{"compound": "beta-SnB4O7", "method": "HSE06 with spin-orbit coupling where it matters, at 300 K", "density-of-states mass of the electrons in HSE06 [mₑ]": 0.64}
{"compound": "zircon-type PrVO4", "method": "HSE06 with spin-orbit coupling where it matters, at 300 K", "remark": "without spin-orbit coupling", "density-of-states mass of the electrons in HSE06 [mₑ]": 1.04}
{"compound": "cubic LaAlO3", "space_group": "Pm-3m", "method": "HSE06 with spin-orbit coupling where it matters, at 300 K", "density-of-states mass of the electrons in HSE06 [mₑ]": 0.73}
{"compound": "calcite LuBO3", "space_group": "R-3c, #167", "method": "HSE06 with spin-orbit coupling where it matters, at 300 K", "density-of-states mass of the electrons in HSE06 [mₑ]": 0.48}
{"compound": "GaAl2N3 (gallium aluminum nitride)", "space_group": "Cmc21, #36", "method": "HSE06 with spin-orbit coupling where it matters, at 300 K", "density-of-states mass of the electrons in HSE06 [mₑ]": 0.29}
{"compound": "monticellite (CaMgSiO4)", "method": "HSE06 with spin-orbit coupling where it matters, at 300 K", "density-of-states mass of the electrons in HSE06 [mₑ]": 0.46}
{"compound": "beta-Bi2Ti4O11", "method": "HSE06 hybrid DFT", "density-of-states mass of the electrons in HSE06 [mₑ]": 1.02, "complexity factor of the electrons in HSE06": 0.9, "electron mass in HSE06, in the lightest direction [mₑ]": 0.93, "electron mass in HSE06, in the heaviest direction [mₑ]": 1.23, "least vertical distance from the electrons' band to the next, near its edge, in HSE06 [eV]": 0.15, "assured complexity factor of the electrons in HSE06": 0.9}
{"compound": "PrGaO3 (praseodymium gallium oxide)", "space_group": "Pnma, #62", "method": "HSE06 with spin-orbit coupling where it matters, at 300 K", "remark": "without spin-orbit coupling", "density-of-states mass of the electrons in HSE06 [mₑ]": 0.44}
{"compound": "wolframite-type InVO4", "method": "HSE06 with spin-orbit coupling where it matters, at 300 K", "density-of-states mass of the electrons in HSE06 [mₑ]": 3.58}
{"compound": "MgZrO3", "space_group": "R3c", "system": "carriers: electrons", "method": "HSE06 with spin-orbit coupling where it matters, at 300 K", "density-of-states mass of the electrons in HSE06 [mₑ]": 6.97}
{"compound": "GaV3O9 (gallium vanadium oxide)", "space_group": "C2/c, #15", "method": "HSE06 with spin-orbit coupling where it matters, at 300 K", "density-of-states mass of the electrons in HSE06 [mₑ]": 5.28}
{"compound": "Al2 Be1 N4 Si1", "space_group": "Pc, #7", "method": "HSE06 with spin-orbit coupling where it matters, at 300 K", "density-of-states mass of the electrons in HSE06 [mₑ]": 0.84}
{"compound": "Ge1 O4 Sn1", "space_group": "I41md, #109", "method": "HSE06 with spin-orbit coupling where it matters, at 300 K", "density-of-states mass of the electrons in HSE06 [mₑ]": 0.25}
{"compound": "delafossite AgScO2", "method": "HSE06 with spin-orbit coupling where it matters, at 300 K", "density-of-states mass of the electrons in HSE06 [mₑ]": 0.77}
{"compound": "ScAlN2 (scandium aluminum nitride)", "space_group": "Pmc21, #26", "method": "HSE06 with spin-orbit coupling where it matters, at 300 K", "density-of-states mass of the electrons in HSE06 [mₑ]": 0.91}
{"compound": "SrB4O7", "space_group": "Pmn21", "method": "HSE06 with spin-orbit coupling where it matters, at 300 K", "density-of-states mass of the electrons in HSE06 [mₑ]": 1.26}
{"compound": "α-Ga2O3", "method": "HSE06 with spin-orbit coupling where it matters, at 300 K", "density-of-states mass of the electrons in HSE06 [mₑ]": 0.26}
{"compound": "N2 O1 Ti2", "space_group": "P1, #1", "method": "HSE06 with spin-orbit coupling where it matters, at 300 K", "density-of-states mass of the electrons in HSE06 [mₑ]": 0.80}
{"compound": "BaSrO2", "space_group": "R-3m", "method": "HSE06 with spin-orbit coupling where it matters, at 300 K", "density-of-states mass of the electrons in HSE06 [mₑ]": 1.20}
{"compound": "CuNbO3 (copper niobium oxide)", "space_group": "Cmcm, #63", "method": "HSE06 with spin-orbit coupling where it matters, at 300 K", "density-of-states mass of the electrons in HSE06 [mₑ]": 0.98}
{"compound": "Mg4TeO7", "space_group": "F-43m", "method": "HSE06 with spin-orbit coupling where it matters, at 300 K", "density-of-states mass of the electrons in HSE06 [mₑ]": 0.33}
{"compound": "Ba3CrO6 (barium chromium oxide)", "space_group": "Cmc21, #36", "system": "carriers: electrons", "method": "HSE06 with spin-orbit coupling where it matters, at 300 K", "density-of-states mass of the electrons in HSE06 [mₑ]": 13.26}
{"compound": "BiInTeO6", "space_group": "P-31c", "method": "HSE06 with spin-orbit coupling where it matters, at 300 K", "density-of-states mass of the electrons in HSE06 [mₑ]": 0.49}
{"compound": "calcium ferrite-type SrIn2O4", "system": "carriers: electrons", "method": "HSE06 with spin-orbit coupling where it matters, at 300 K", "density-of-states mass of the electrons in HSE06 [mₑ]": 0.27}